According to DFT-HSE06, a Mo_Ga center in monoclinic gallium oxide (Ga site in a shell of 6 O, mean radius 2.00 Å, charge states +2 and +1 with net moments of 1 μB and 2 μB respectively) (remark: such values missed their lab check) has a relaxation energy (charge +2, from the geometry of charge +1) of 0.99 eV, a Huang Rhys factor (charge +2, from the geometry of charge +1) of 20, an effective phonon energy (charge +2, along the +2/+1 configuration coordinate) of 44 meV, a relaxation energy (charge +1, from the geometry of charge +2) of 1.01 eV, a Huang Rhys factor (charge +1, from the geometry of charge +2) of 20 and an effective phonon energy (charge +1, along the +2/+1 configuration coordinate) of 43 meV.

At the DFT-HSE06 level, F on O's site in ZrSiO4 (I41/amd) (net spin 0 μB at charge +1 and 1 μB at charge 0) (remark: one charge is never the lowest (negative U); such values missed their lab check) shows a relaxation energy (charge +1, from the geometry of charge 0) of 1.00 eV, a Huang Rhys factor (charge +1, from the geometry of charge 0) of 18, an effective phonon energy (charge +1, along the +1/0 configuration coordinate) of 46 meV, an effective phonon energy (charge 0, along the +1/0 configuration coordinate) of 43 meV and an emission width at 0 K (hole capture at charge 0) of 0.58 eV.

According to DFT-HSE06, the H_i–C_i complex in cubic diamond (carbon) (spin magnetic moments of 1 and 0 μB in charge states 0 and -1, respectively) (remark: such values missed their lab check) has a relaxation energy (charge 0, from the geometry of charge -1) of 0.06 eV, a Huang Rhys factor (charge 0, from the geometry of charge -1) of 0.67, an effective phonon energy (charge 0, along the 0/-1 configuration coordinate) of 92 meV, a relaxation energy (charge -1, from the geometry of charge 0) of 0.06 eV, a Huang Rhys factor (charge -1, from the geometry of charge 0) of 0.66 and an effective phonon energy (charge -1, along the 0/-1 configuration coordinate) of 91 meV.

According to HISS, Co on In's site in bixbyite In2O3 (Ia-3) (on the In site with 6 O neighbours at a mean 2.18 Å, net spin 4 μB at charge 0 and 3 μB at charge -1) (remark: such values missed their lab check) has a relaxation energy (charge 0, from the geometry of charge -1) of 1.01 eV, a Huang Rhys factor (charge 0, from the geometry of charge -1) of 18, an effective phonon energy (charge 0, along the 0/-1 configuration coordinate) of 51 meV, a relaxation energy (charge -1, from the geometry of charge 0) of 1.02 eV, a Huang Rhys factor (charge -1, from the geometry of charge 0) of 20 and an effective phonon energy (charge -1, along the 0/-1 configuration coordinate) of 47 meV.

At the HISS level, the H_i–V_In complex in InGaZnO4 (IGZO) (P2/m, no. 10) (cation-ordered structure, In site coordinated by 6 O, average distance 2.19 Å, total magnetic moment 2 μB for q = +2 and 1 μB for q = +1) (remark: the same atoms are lower as another defect; such values missed their lab check) shows a relaxation energy (charge +1, from the geometry of charge +2) of 2.21 eV.

At the HISS level, Zn on Si's site next to interstitial O in diamond cubic Si (Fd-3m) (net spin 0 μB at charge 0 and 1 μB at charge -1, in a metastable form at charge 0) (remark: such values missed their lab check) shows a relaxation energy (charge 0, from the geometry of charge -1) of 0.38 eV, a Huang Rhys factor (charge 0, from the geometry of charge -1) of 26, an effective phonon energy (charge 0, along the 0/-1 configuration coordinate) of 14 meV, a relaxation energy (charge -1, from the geometry of charge 0) of 0.41 eV, a Huang Rhys factor (charge -1, from the geometry of charge 0) of 25 and an effective phonon energy (charge -1, along the 0/-1 configuration coordinate) of 16 meV.

At the HISS level, Al on Hf's site in HfO2 (Pca21) (net spin 2 μB at charge +1 and 1 μB at charge 0) (remark: the same atoms are lower as another defect; such values missed their lab check) shows a relaxation energy (charge +1, from the geometry of charge 0) of 1.37 eV, a Huang Rhys factor (charge +1, from the geometry of charge 0) of 40, an effective phonon energy (charge +1, along the +1/0 configuration coordinate) of 29 meV, a relaxation energy (charge 0, from the geometry of charge +1) of 1.49 eV, a Huang Rhys factor (charge 0, from the geometry of charge +1) of 41 and an effective phonon energy (charge 0, along the +1/0 configuration coordinate) of 32 meV.

According to HISS, F on O's site in cubic Y2O3 (Ia-3) (net spin 1 μB at charge 0 and 0 μB at charge -1, in a metastable form at charge 0) (remark: it has rearranged away from the named sites; such values missed their lab check) has a relaxation energy (charge 0, from the geometry of charge -1) of 0.88 eV, a Huang Rhys factor (charge 0, from the geometry of charge -1) of 21, an effective phonon energy (charge 0, along the 0/-1 configuration coordinate) of 35 meV, a relaxation energy (charge -1, from the geometry of charge 0) of 0.85 eV, a Huang Rhys factor (charge -1, from the geometry of charge 0) of 20 and an effective phonon energy (charge -1, along the 0/-1 configuration coordinate) of 35 meV.

According to DFT-HSE06, an Os_Al center in wurtzite aluminum nitride (spin magnetic moments of 1 and 0 μB in charge states +2 and +1, respectively) (remark: such values missed their lab check) has a relaxation energy (charge +2, from the geometry of charge +1) of 0.66 eV, a Huang Rhys factor (charge +2, from the geometry of charge +1) of 13, an effective phonon energy (charge +2, along the +2/+1 configuration coordinate) of 40 meV, a relaxation energy (charge +1, from the geometry of charge +2) of 0.68 eV, a Huang Rhys factor (charge +1, from the geometry of charge +2) of 14 and an effective phonon energy (charge +1, along the +2/+1 configuration coordinate) of 41 meV.

At the DD-r²SCAN level, the V_Si–Zr_Si complex in α-quartz silica (spin magnetic moments of 1 and 0 μB in charge states -1 and -2, respectively) (remark: the same atoms are lower as another defect; it has rearranged away from the named sites; such values missed their lab check) shows a relaxation energy (charge -1, from the geometry of charge -2) of 1.79 eV, a Huang Rhys factor (charge -1, from the geometry of charge -2) of 47, an effective phonon energy (charge -1, along the -1/-2 configuration coordinate) of 33 meV, a relaxation energy (charge -2, from the geometry of charge -1) of 1.85 eV, a Huang Rhys factor (charge -2, from the geometry of charge -1) of 43 and an effective phonon energy (charge -2, along the -1/-2 configuration coordinate) of 37 meV.

According to DD-r²SCAN, a Ga_Si center in beta-silicon carbide (spin magnetic moments of 1 and 0 μB in charge states 0 and -1, respectively) (remark: from an extrapolated curve; such values missed their lab check) has a relaxation energy (charge 0, from the geometry of charge -1) of 0.25 eV and a Huang Rhys factor (charge 0, from the geometry of charge -1) of 4.7.

According to DD-r²SCAN, Mo on Ti's site in rutile TiO2 (P42/mnm) (net spin 1 μB at charge +1 and 2 μB at charge 0) (remark: depends on the cell's size; such values missed their lab check) has a relaxation energy (charge +1, from the geometry of charge 0) of 0.88 eV, a Huang Rhys factor (charge +1, from the geometry of charge 0) of 25, an effective phonon energy (charge +1, along the +1/0 configuration coordinate) of 28 meV, a relaxation energy (charge 0, from the geometry of charge +1) of 0.83 eV, a Huang Rhys factor (charge 0, from the geometry of charge +1) of 26 and an effective phonon energy (charge 0, along the +1/0 configuration coordinate) of 25 meV.

According to HISS, a Ta_Hf center in ordered Hf0.5Zr0.5O2 (Pc, no. 7) (spin magnetic moments of 1 and 0 μB in charge states -2 and -3, respectively) (remark: one charge is never the lowest (negative U); a lower electronic state was found; such values missed their lab check) has a relaxation energy (charge -2, from the geometry of charge -3) of 1.27 eV, a Huang Rhys factor (charge -2, from the geometry of charge -3) of 45, an effective phonon energy (charge -2, along the -2/-3 configuration coordinate) of 24 meV, a relaxation energy (charge -3, from the geometry of charge -2) of 1.29 eV, a Huang Rhys factor (charge -3, from the geometry of charge -2) of 60 and an effective phonon energy (charge -3, along the -2/-3 configuration coordinate) of 18 meV.

According to DFT-r2SCAN, a Zr_Al center in alpha-alumina (R-3c, no. 167) (spin magnetic moments of 1 and 2 μB in charge states 0 and -1, respectively) (remark: from an extrapolated curve; such values missed their lab check) has a relaxation energy (charge -1, from the geometry of charge 0) of 1.13 eV and a Huang Rhys factor (charge -1, from the geometry of charge 0) of 15.

According to HISS, Ni on In's site in zinc-blende InP (F-43m) (net spin 3 μB at charge 0 and 2 μB at charge -1) (remark: a lower electronic state was found; such values missed their lab check) has a relaxation energy (charge 0, from the geometry of charge -1) of 0.13 eV, a Huang Rhys factor (charge 0, from the geometry of charge -1) of 8.1, an effective phonon energy (charge 0, along the 0/-1 configuration coordinate) of 14 meV, a relaxation energy (charge -1, from the geometry of charge 0) of 0.10 eV, a Huang Rhys factor (charge -1, from the geometry of charge 0) of 5.7 and an effective phonon energy (charge -1, along the 0/-1 configuration coordinate) of 15 meV.

According to DFT-HSE06, a Co_Si center in sinoite (disilicon dinitride oxide) (spin magnetic moments of 4 and 3 μB in charge states -1 and -2, respectively) (remark: such values missed their lab check) has a relaxation energy (charge -1, from the geometry of charge -2) of 0.77 eV, a Huang Rhys factor (charge -1, from the geometry of charge -2) of 12, an effective phonon energy (charge -1, along the -1/-2 configuration coordinate) of 53 meV, a relaxation energy (charge -2, from the geometry of charge -1) of 0.75 eV, a Huang Rhys factor (charge -2, from the geometry of charge -1) of 12 and an effective phonon energy (charge -2, along the -1/-2 configuration coordinate) of 51 meV.

According to DFT-r2SCAN, an Ag_Zn center in zinc-blende ZnS (F-43m, no. 216) (spin magnetic moments of 2 and 1 μB in charge states +1 and 0, respectively) (remark: one charge would lose its carrier to a band; depends on the cell's size; such values missed their lab check) has a relaxation energy (charge +1, from the geometry of charge 0) of 0.11 eV, a Huang Rhys factor (charge +1, from the geometry of charge 0) of 4.5, an effective phonon energy (charge +1, along the +1/0 configuration coordinate) of 10 meV, a relaxation energy (charge 0, from the geometry of charge +1) of 0.12 eV, a Huang Rhys factor (charge 0, from the geometry of charge +1) of 4.8 and an effective phonon energy (charge 0, along the +1/0 configuration coordinate) of 12 meV.

At the DFT-r2SCAN level, a Cd_Ti center in antiferrodistortive strontium titanate (spin magnetic moments of 1 and 0 μB in charge states -1 and -2, respectively) (remark: one charge is never the lowest (negative U); one charge would lose its carrier to a band; depends on the cell's size; may include a distortion of the host itself; from an extrapolated curve; such values missed their lab check) shows a relaxation energy (charge -1, from the geometry of charge -2) of 0.50 eV and a Huang Rhys factor (charge -1, from the geometry of charge -2) of 9.9.

At the DFT-r2SCAN level, the Sn_Ga–Mn_Ga complex in alpha-gallium nitride (spin magnetic moments of 3 and 4 μB in charge states +2 and +1, respectively) (remark: the pair isn't bound at some charges; such values missed their lab check) shows a relaxation energy (charge +2, from the geometry of charge +1) of 0.54 eV, a Huang Rhys factor (charge +2, from the geometry of charge +1) of 11, an effective phonon energy (charge +2, along the +2/+1 configuration coordinate) of 42 meV, a relaxation energy (charge +1, from the geometry of charge +2) of 0.63 eV, a Huang Rhys factor (charge +1, from the geometry of charge +2) of 13 and an effective phonon energy (charge +1, along the +2/+1 configuration coordinate) of 44 meV.

At the DFT-r2SCAN level, B on Si's site next to Si on N's site in beta-Si3N4 (P63/m) (on the N site with 3 Si neighbours at a mean 1.73 Å, net spin 0 μB at charge +2 and 1 μB at charge +1) (remark: such values missed their lab check) shows a relaxation energy (charge +2, from the geometry of charge +1) of 1.09 eV, a Huang Rhys factor (charge +2, from the geometry of charge +1) of 25, an effective phonon energy (charge +2, along the +2/+1 configuration coordinate) of 38 meV, a relaxation energy (charge +1, from the geometry of charge +2) of 1.53 eV, a Huang Rhys factor (charge +1, from the geometry of charge +2) of 33 and an effective phonon energy (charge +1, along the +2/+1 configuration coordinate) of 42 meV.

According to HISS, Cr on Ga's site in CuAu-I ordered InGaAs2 (P-4m2) (net spin 3 μB at charge 0 and 4 μB at charge -1) (remark: from an extrapolated curve; such values missed their lab check) has a relaxation energy (charge 0, from the geometry of charge -1) of 0.15 eV and a Huang Rhys factor (charge 0, from the geometry of charge -1) of 11.

At the DD-r²SCAN level, Cu on Ga's site in zinc-blende GaAs (F-43m) (net spin 2 μB at charge 0 and 1 μB at charge -1) (remark: such values missed their lab check) shows a relaxation energy (charge 0, from the geometry of charge -1) of 0.06 eV, a Huang Rhys factor (charge 0, from the geometry of charge -1) of 4.0, an effective phonon energy (charge 0, along the 0/-1 configuration coordinate) of 13 meV, a relaxation energy (charge -1, from the geometry of charge 0) of 0.07 eV, a Huang Rhys factor (charge -1, from the geometry of charge 0) of 4.5 and an effective phonon energy (charge -1, along the 0/-1 configuration coordinate) of 14 meV.

According to DFT-r2SCAN, the V_Si–P_Si complex in zinc-blende Si0.5Ge0.5 (ordered-alloy cell, N↑ − N↓ equivalent to 1 μB with defect charge 0 and 2 μB with defect charge -1) (remark: the spin is unsure; the same atoms are lower as another defect; such values missed their lab check) has a relaxation energy (charge 0, from the geometry of charge -1) of 0.06 eV, a Huang Rhys factor (charge 0, from the geometry of charge -1) of 6.0, an effective phonon energy (charge 0, along the 0/-1 configuration coordinate) of 10 meV, a relaxation energy (charge -1, from the geometry of charge 0) of 0.08 eV, a Huang Rhys factor (charge -1, from the geometry of charge 0) of 7.7 and an effective phonon energy (charge -1, along the 0/-1 configuration coordinate) of 10 meV.

According to DD-r²SCAN, a V_Zn center in cubic zinc selenide (spin state with total moment 0 μB for defect charge 0 and 1 μB for defect charge -1, metastable form of the defect at charge -1) (remark: such values missed their lab check) has a relaxation energy (charge -1, from the geometry of charge 0) of 2.06 eV.